Simulation summary

gas-phase dissociative ionization e⁻ + ReMe4 → ReMe3 + CH3⁺ + 2 e⁻ by ωB97M-V//ωB97X-D3(BJ) (remark: not checked against measurements) => E<sub>th</sub> (thermochemical, 0 K) 12.45 eV
two-atom system of uncharged N and Ru in free space, head-on approach along the lowest potential curve found, at the stated c.m. energy by scalar-relativistic ωB97M-V (remark: not checked against measurements) => closest-approach distance at 1 eV 1.239 angstrom, closest-approach distance at 3 eV 1.203 angstrom, closest-approach distance at 10 eV 1.116 angstrom, closest-approach distance at 30 eV 0.985 angstrom, closest-approach distance at 100 eV 0.804 angstrom, closest-approach distance at 300 eV 0.627 angstrom
reaction TiBr* → Ti* + Br* on Si-terminated C54-TiSi2(111) precovered with 8.8 Si per nm², slab cell with a surface area of 1.36 nm² by optB88-vdW//rev-vdW-DF2 (remark: the same calculation in rev-vdW-DF2 missed its lab check on clean surfaces' barriers) => activation energy (E<sub>a</sub>) relative to the adsorbed reactant state 1.03 eV, E<sub>TS</sub> − E(separately adsorbed products) 0.15 eV, coverage-induced shift of the transition-state energy from its clean-surface value, both relative to the gas phase 0.00 eV
the gas-phase reaction CH3C(O)OH + Si(OCH3)(OSiH3)3 → Si(OH)(OSiH3)3 + CH3OC(CH3)O, second reactant: a molecular model of a methoxy group; surface modeled: silica by CCSD(T)//ωB97X-D3(BJ) (remark: not checked against measurements) => heat of reaction ΔH at 298 K -13.5 kJ mol⁻¹
an adlayer of atomic F on Al-terminated γ-TiAl(110), 1.37 nm² cell by RPBE//rev-vdW-DF2 (remark: not checked against measurements) => E<sub>form</sub> per adsorbate (mean, 0.7 nm⁻², F<sub>2</sub>(g) reference) -3.87 eV, E<sub>form</sub> per adsorbate (mean, 11.0 nm⁻², F<sub>2</sub>(g) reference) -4.04 eV
amorphous SiBCN with 8 at.% H (Si<sub>28</sub>B<sub>24</sub>N<sub>54</sub>C<sub>8</sub>H<sub>10</sub> model), one CH4 molecule, min.-energy site, 1 cell, d(center–nearest atom) = 2.61 Å in pristine glass, min. contact d(H···H) = 2.04 Å by PBE0-D3(BJ) on r2SCAN+rVV10 geometries (remark: not checked against measurements; the glass is a bond-switching model; bonds of the glass change; for the intact gas, which may also react with the glass; counted from a lower form of the glass) => ΔE<sub>sol</sub> (free gas → dissolved state, negative if exothermic) -0.16 eV
two-atom system of uncharged Al and K in free space, lowest-energy state found, μ > 0 for K(δ+) polarity by scalar-relativistic r2SCAN => net electric dipole at a pair distance of 0.9 Å 4.93 D, net electric dipole at a pair distance of 1 Å 5.54 D, net electric dipole at a pair distance of 1.1 Å 5.60 D, net electric dipole at a pair distance of 1.2 Å 5.79 D, net electric dipole at a pair distance of 1.3 Å 6.04 D, net electric dipole at a pair distance of 1.4 Å 6.28 D
(2×1) Si(001) at zero adsorbate coverage, reaction GeH3SiH3(g) → GeH2SiH3* + H* (dissociative adsorption) at the two atoms of one dimer (bare Si and bare Si), A<sub>cell</sub> = 2.36 nm² by HSE06-D3(BJ)//r2SCAN+rVV10 (remark: r2SCAN+rVV10 missed its lab check on barriers) => energy barrier relative to the adsorbed reactants 0.32 eV, E(TS) − E(separated reactants) -0.60 eV, backward energy barrier 2.23 eV, overall reaction barrier, taken as the largest uphill energy difference from any earlier to any later state 0.32 eV
gas-phase reaction RuCl2(CO)3 → RuCl(CO)3 + Cl by CCSD(T)//PBE0-D3(BJ) (remark: not checked against measurements) => ΔH<sub>rxn</sub> at 298 K 288.5 kJ mol⁻¹
amorphous In-Ga-Zn-O (In:Ga:Zn = 5:1:6), Zn atom (bonded to 3 O; to 5 O without the defect; 3.47 Å from the defect) at interstitial H (charge -1; as a hydroxyl; nearest metals Zn at 2.4 Å, Zn at 2.5 Å, In at 2.6 Å, In at 2.6 Å and In at 3.1 Å) by LAK on r2SCAN geometries (remark: such values missed their lab check; a learned potential made the glass; it may ionize in a larger cell; metals trap two of the electrons, and in HSE06 such forms are almost never as stable as charge +1; includes a lasting rearrangement of the glass) => ⁶⁷Zn NQCC (C_Q) 51.6 MHz
a-WO<sub>3</sub> surface (4.1 OH nm⁻²) representing the native oxide of tungsten, reaction BuPO3H2 → O2P(OH)Bu* + H* (by O-H scission; BuPO3H2 = butylphosphonic acid), in-plane cell area 1.46 nm² by ωB97M-V//r2SCAN+rVV10 (remark: not checked against measurements; one patch of a glass that a learned potential made; the product is barely a minimum) => ΔE, separated reactants → adsorbed products -1.03 eV
amorphous Si2N2O with 1.7 NH2, 3.4 OH and 3.4 NH per nm², reaction N-H* + MoCl5 → N-MoCl4* + HCl at a full inhibitor layer of (dimethylamino)trimethylsilane (bound by SiMe3(NMe2) + H* → SiC3H9* + C2H7N; 2.5 per nm²), less one molecule per cell,, 1.18 nm² cell by HSE06-D3(BJ)//r2SCAN+rVV10 (remark: not checked against measurements; its edge-sharing tetrahedra may be unusually reactive; its electronic state is in doubt; one patch of a glass that a learned potential made; the slab has a lower form) => activation energy from the adsorbed state 0.90 eV
PH<sub>3</sub> neutral loss (BCl<sub>3</sub>(PH<sub>3</sub>)⁻ → BCl<sub>3</sub>⁻, gas phase) by ωB97M-V//ωB97X-D3(BJ) (remark: not checked against measurements) => dissociation energy (T = 0 K) 0.33 eV
L21 Cu<sub>2</sub>ZrAl, at the r2SCAN equilibrium geometry by r2SCAN => ρ₀λ product (constant mean free path approximation) 12.3 ×10⁻¹⁶ Ω m²
scission of surface-bound Co(PF<sub>2</sub>)(PF<sub>3</sub>) into surface-bound Co(PF<sub>3</sub>) and PF<sub>2</sub> on the Al/Co termination of CoAl(110) by rev-vdW-DF2 (remark: an earlier saddle may be higher) => Co-F bond length in the transition state (breaking bond) 2.97 angstrom, imaginary frequency of the transition state (magnitude, rigid slab) 44 cm-1, net adsorbate charge at the transition state from Bader analysis -0.74 e, zero-point energy correction to the forward activation energy -0.03 eV
N-covered Pt(111) surface (atomic N adlayer), slab cell with a surface area of 1.29 nm² by rev-vdW-DF2 => work function Φ at 0.8 nm⁻² 5.94 eV, mean atoms-in-molecules (Bader) net charge per adsorbate at 0.8 per square nanometre -0.62 e, work function Φ at 2.3 nm⁻² 5.98 eV, mean atoms-in-molecules (Bader) net charge per adsorbate at 2.3 per square nanometre -0.61 e, work function Φ at 4.7 nm⁻² 6.08 eV, mean atoms-in-molecules (Bader) net charge per adsorbate at 4.7 per square nanometre -0.59 e
Sc-doped polar orthorhombic Hf<sub>0.5</sub>Zr<sub>0.5</sub>O<sub>2</sub> (Pca2₁) with Sc on 6.25% of cation sites and charge-compensating vacancies on 1.56% of O sites, (111) layer, +3% biaxial strain, one quasi-random Hf<sub>15</sub>Zr<sub>15</sub>Sc<sub>2</sub>O<sub>63</sub> structure, lowest polarization-inversion path found with no constraint on the path, 32 formula units by HSE06 on r2SCAN+rVV10 geometries (remark: not checked against measurements) => polarisation switching barrier 16.2 meV per formula unit
0.25 ML O(hcp)/Ru(0001)-(2×2), surface Ru atom (bonded to 9 Ru, and to Cl of the adsorbate; 1.2 Å below the adsorbate-free surface's top heavy atom; one of 2 alike) beside intact adsorbed InCl3, adsorbate coverage of 0.99 per nm² by r2SCAN on r2SCAN+rVV10 geometries (remark: partly dissociated, with a bond stretched by over 18%; at best metastable, as a reacted form is lower) => Bader effective charge of ruthenium in the ground state 0.15 e, Q<sub>Bader</sub> of Ru (final state, incl. core-hole charge) -0.16 e
Cl at the coincidence boundary between Rh (111) and hexagonal wurtzite AlN (000-1) terminated by N, area per solute 0.75 nm², supercell with 4:3 surface cells, rotation angle 30°, in-plane strains in AlN of -0.1% and -0.1% by RPBE (remark: the same calculation in r2SCAN missed its lab check; an idealized interface, with no sites tried inside the AlN) => solute-induced change in the work of separation per solute atom in the Rice-Wang model, solute on the Rh side after fracture (negative = embrittling) -3.18 eV
polar orthorhombic HfO<sub>2</sub> with Zr substituting for 50% of the cations, zero stress, single Hf<sub>16</sub>Zr<sub>16</sub>O<sub>64</sub> SQS, homogeneous polarization switching via the tetragonal phase by r2SCAN+rVV10 => volume per cation site at the transition state 33.55 Å^3, calculated E<sub>g</sub> (at the transition state) 4.9 eV
GaP (space group F-43m), interstitial He at the antiphase boundary on (110), after sliding sideways from the ideal structure, charge 0, relative to its lowest site in the bulk by HSE06 on r2SCAN geometries (VASP) (remark: not checked against measurements) => relative energy of the site adjacent to 3 Ga and 1 P atoms at a distance of 0.9 Å from the middle of the fault 0.029 eV, E<sub>site</sub> at d = 2.9 Å from the fault center (next to 4 Ga) -0.010 eV
gaseous Mo(CO)5(OH2), name: aquapentacarbonylmolybdenum by ωB97M-V without VV10//ωB97X-D3(BJ) (remark: not checked against measurements) => static isotropic electronic polarizability α<sub>iso</sub> 19.9 Å^3
gas-phase ion-pair formation e⁻ + SiCl(NMe2)2 → Si(NMe2)2⁺ + Cl⁻ + e⁻ by PBE0-D3(BJ)//ωB97X-D3(BJ) (remark: not checked against measurements) => E<sub>th</sub> (thermochemical, 0 K) 6.87 eV
methylated a-SiO<sub>2</sub> slab modeling SiOCH, bearing 2.8 Si-CH<sub>3</sub> groups and 1.4 OH groups per nm², reaction O-H* + Ru(EtCp)(dmpd) → O-Ru(EtCp)* + Hdmpd (Ru(EtCp)(dmpd) = (2,4-dimethylpentadienyl)(ethylcyclopentadienyl)ruthenium) at a full inhibitor layer of bis(dimethylamino)dimethylsilane (bound by SiMe2(NMe2)2 + H* → SiC4H12N* + C2H7N; 0.7 per nm²), cell footprint 1.45 nm², gas pressure set to 10 Pa by transition-state theory on rev-vdW-DF2//r2SCAN+rVV10 (remark: not checked against measurements; one patch of a glass that a learned potential made; the slab may have a lower form; with estimated vibrations) => Arrhenius activation energy for desorption of the gaseous product at 250 °C 1.53 eV, lg(k<sub>des</sub>/s⁻¹) for gaseous product desorption, T = 250 °C 5.0